| formula | symmetry | case | functional | workfunction [eV] |
|---|---|---|---|---|
| Ru₂ZnAl₃ | P4/mmm, #123 | (101) face, 11.7 Å film | r2SCAN+SOC | 3.89 |
| La₂Rh₂In | P4/mbm, #127 | (100) face, 11.4 Å film | optB88-vdW | 2.78 |
| WTiO₄ | - | (110)-oriented film, about 7 Å thick ({100} on the underlying tetragonal axes) | GGA-PBEsol | 4.78 |
| HfPd₄Zn₅ | P4/mmm, #123 | (101) face, 12.1 Å film | GGA-PBEsol | 4.37 |